DFT results

Crystal  Space group  Case  experiment  Theory  Remark  Result
YbZnPb  -  (10-10) film, about 8 Å thick, with Cd for the outermost Zn  -  DFT (PBEsol)  -  ⟨d_NN⟩ 2.976 angstrom; out-of-plane distance between the outermost atoms 7.403 angstrom; nearest-neighbour distance from a substitution site to the rest of the slab 3.068 angstrom
La2Pt2In  No. 127  Al substitutional on In, 1 in 6  -  r2SCAN meta-GGA  -  a-axis lattice constant 7.907 angstrom; lattice parameter c 3.939 angstrom; average of the 4 shortest interatomic distances from the doping site 2.973 angstrom; relative change in volume per atom -0.567 %
MgZn6Se5Te2  R3m  -  -  HSE06 hybrid DFT  -  a-axis lattice constant 4.142 angstrom; lattice parameter c 71.47 angstrom
Cu6SnO8  Fm-3m  neutral O vacancy, 30-atom cell, from the pure elements  -  DFT (PBEsol)  -  ΔE_f 2.3 eV
Mg3Cd2HgTe6  No. 156  Bi substitutional on Hg, 1 in 4  -  r2SCAN meta-GGA  -  a-axis lattice constant 4.631 angstrom; lattice parameter c 22.67 angstrom; average of the 4 shortest interatomic distances from the doping site 3.081 angstrom; relative change in volume per atom 1.557 %
Zr2TiMoC4  No. 2  P substitutional on C (next to 2 Mo, 1 Ti and 3 Zr), 1 in 16  -  r2SCAN meta-GGA  -  a-axis lattice constant 3.249 angstrom; unit-cell edge length b 5.573 angstrom; lattice parameter c 5.589 angstrom; average of the 6 shortest interatomic distances from the doping site 2.468 angstrom; relative change in volume per atom 3.259 %
BeO2  No. 205  -  -  MS2  doubtful: it includes the strain energy of another functional's geometry  ΔH_f -1.5 eV per atom
PbAl2TiO6  No. 15  (001) surface, 8.3 Å film  -  HSEsol+SOC  -  electron affinity χ 3.2 eV
Pd2Ni3GeSi3  No. 38  -  -  r2SCAN meta-GGA  -  DOS within ~0.2 eV of E_F 0.335 states/eV per atom
La2Ni2Ga  No. 65  (100) surface, 7.9 Å film  -  optB88-vdW  doubtful: it includes the strain energy of another functional's geometry  E_surf 1.4 J/m²
CaZnGe  No. 194  (11-20) surface, 4.2 Å film  -  PET-OMat-S (machine-learned potential)  -  E_surf 0.9 J/m²
NaTePO5  No. 2  -  -  r2SCAN-L  -  electron effective mass 1.33 mₑ
BaLaSb  No. 139  Sn substitutional on Sb, 1 in 10  -  MACE-MPA-0 (machine-learned potential)  -  substitutional energy 0.9 eV
Ga3Al3N5Sb  No. 156  -  -  MS-PBEl  -  DOS within ~0.4 eV of E_F 0.097 states/eV per atom
Ca3N2  No. 12  (100) surface, 12.1 Å film  bulk Ca3N2 (α, anti-bixbyite, Ia-3): band gap 1.55 eV  HSE06 hybrid DFT  -  calculated direct band gap 1.255 eV
BaRu2Ge2  No. 70  (100) surface, 11.0 Å film  -  r2SCAN meta-GGA  -  DOS within ~0.2 eV of E_F 0.570 states/eV per atom